{"compound": "wurtzite AlN with Si on 2.08% of the cation sites and C on 2.08% of the anion sites", "system": "zero stress, one Al47SiCN47 special quasirandom structure (SQS), single-domain", "method": "r²SCAN+rVV10", "clamped-ion piezoelectric constant e33 [C/m²]": -0.44, "internal-strain part of the piezoelectric constant e33 [C/m²]": 1.94, "clamped-ion elastic constant C33 [GPa]": 475}
{"compound": "amorphous HfO2 surface with an OH density of 6.7 nm⁻²", "system": "reaction HfCl4 → HfCl3* + Cl* at a full inhibitor layer of bis(dimethylamino)dimethylsilane (bound by SiMe2(NMe2)2 + H* → SiC4H12N* + C2H7N; 1.7 per nm²), in-plane cell area 1.19 nm², pressure of the gas 10 Pa", "method": "transition-state theory on optB88-vdW//r²SCAN+rVV10", "remark": "not checked against measurements; includes a rearrangement of the surface; one patch of a glass that a learned potential made; the product can fall back, so it assumes a further step that takes 1 s; with estimated vibrations", "log10 of the net rate per site in s⁻¹, ignoring competing reactions (150 °C)": -12.0, "log10 of the net rate per site in s⁻¹, ignoring competing reactions (250 °C)": -9.5, "log10 of the net rate per site in s⁻¹, ignoring competing reactions (350 °C)": -7.8}
{"compound": "W", "space_group": "Im-3m", "system": "interstitial B, in the lowest form on its migration path", "method": "RPBE", "remark": "the same calculation in PBEsol missed its lab check", "lowest principal value of the elastic dipole (positive if it expands the crystal) [eV]": 11.9, "middle principal value of the elastic dipole (positive if it expands the crystal) [eV]": 11.9, "highest principal value of the elastic dipole (positive if it expands the crystal) [eV]": 30.3}
{"compound": "amorphous oxide with a metal composition of In:Ga:Zn = 4:2:3", "system": "In atom (bonded to 5 O; 3.92 Å from the defect) at an O vacancy holding one H (charge -1; as H on metal; the missing O was bonded to 1 In, 1 Ga and 1 Zn; nearest metals Ga at 1.4 Å, In at 1.8 Å, Zn at 2.2 Å, In at 3.2 Å and Zn at 3.3 Å)", "method": "r2SCAN meta-GGA", "remark": "such values missed their lab check, which had only other elements; a learned potential made the glass; it may ionize in a larger cell; metals trap two of the electrons, and in HSE06 such forms are almost never as stable as charge +1", "quadrupole coupling C_Q of ¹¹⁵In [MHz]": -187, "field-gradient asymmetry η": 0.69}
{"compound": "S-for-Si substitution at the Ru(0001)/Si-terminated CoSi2(111) CSL interface", "system": "one impurity atom per 0.86 nm², near-coincidence match of 7:13 surface cells, in-plane rotation 5.2°, misfit accommodated by straining the ruthenium 2% and 2%", "method": "r2SCAN meta-GGA", "remark": "not checked against measurements; an idealized interface, with no sites tried inside the Ru", "segregation energy from a substitutional site in bulk CoSi2 (negative if bound) (most stable site) [eV]": -0.54}
{"compound": "alpha-quartz SiO2", "space_group": "P3221", "system": "vanadium (V, which isn't a vacancy) on Si's site, charge -1, spin 1, about C2 symmetry, nucleus: V with 4 O at 1.86 Å, part of the defect and with the most spin", "method": "PBEsol on HSE06 geometries", "remark": "transition-metal guests' couplings missed their lab check; the orbital term is left out, and may be large", "isotropic ⁵¹V hyperfine coupling a [MHz]": -114, "axial ⁵¹V hyperfine coupling b (A∥ = a + 2b) [MHz]": 1.42}
{"compound": "gaseous c-C4H2F6", "system": "name: 1,1,2,2,3,3-hexafluorocyclobutane", "method": "PBE0-D3(BJ)//ωB97X-D3(BJ)", "vertical ionization energy [eV]": 11.66}
{"compound": "Cu", "space_group": "Fm-3m", "system": "jump of one solute Mg atom into a neighboring Cu vacancy, 2.53 Å jump with fractional vector 0, 0.5, 0.5", "method": "LAK + a wind-force scattering model", "remark": "the same calculation in r2SCAN missed its lab check; the calculated sign isn't robust", "electron-wind coefficient K, the wind's effective charge times the resistivity (negative if pushed along the electron flow) (current along the jump) [μΩ cm]": -18}
{"compound": "amorphous Si3N4 with 4.3 NH2 and 4.3 NH per nm²", "system": "reaction [C2H2N3]* + MoO2Cl2 → Cl* + [C2H2N3]MoO2Cl at a full inhibitor layer of 1,2,4-triazole (bound by triazole + NH2* → C2H2N3* + NH3; 3.4 per nm²), 1.16 nm² cell", "method": "rev-vdW-DF2//r²SCAN+rVV10", "remark": "not checked against measurements; an unconfirmed saddle; its edge-sharing tetrahedra may be unusually reactive; one patch of a glass that a learned potential made; the slab has a lower form", "transition-state energy (relative to the separated reactants) [eV]": 0.72, "activation barrier (from the adsorbed state) [eV]": 1.81}
{"compound": "free-standing (011) slab of monoclinic (P21/c) ZrO2 with 5 cation layers", "system": "adsorbate-free", "method": "r²SCAN+rVV10", "remark": "not checked against measurements", "polar displacement of the cations relative to the anions in the film's middle (in-plane magnitude) [Å]": 0.023, "polar displacement of the cations relative to the anions in the film's middle (out-of-plane magnitude) [Å]": 0.011}
{"compound": "the reaction Sc(MeCp)3(g) + 3 AlH3(N(CH3)3)(g) → Al3Sc(s) + 3 cyclo[C(CH2)CHCHCHCH](g) + 3 N(CH3)3(g) + 6 H2(g)", "method": "RPBE//rev-vdW-DF2", "remark": "this method missed its lab check, putting depositions too far uphill", "electronic reaction energy [eV]": 3.70, "reaction free energy with each gas at 1 bar (200 °C) [eV]": -1.89, "reaction free energy with each gas at 1 bar (300 °C) [eV]": -2.91, "reaction free energy with each gas at 1 bar (400 °C) [eV]": -3.94}
{"compound": "amorphous oxide with a metal composition of In:Ga:Zn = 1:1:2", "system": "Ga atom (neighbours O at 1.85, 1.86, 1.87 and 1.90 Å; nearest metal Zn at 3.00 Å; 4.74 Å from the defect) at an O vacancy (charge +1; the missing O was bonded to 1 Ga and 2 Zn; nearest metals Ga at 1.8 Å, Zn at 2.0 Å, Zn at 2.4 Å, Zn at 3.5 Å and Zn at 3.7 Å)", "method": "LAK on r²SCAN geometries", "remark": "not checked against measurements; a learned potential made the glass; the isotropic part lacks core polarization; this form is never the stable one in HSE06", "isotropic ⁶⁹Ga hyperfine coupling [MHz]": 21.8, "principal ⁶⁹Ga hyperfine value (smallest in size) [MHz]": 20.2, "principal ⁶⁹Ga hyperfine value (middle in size) [MHz]": 20.4, "principal ⁶⁹Ga hyperfine value (largest in size) [MHz]": 24.8}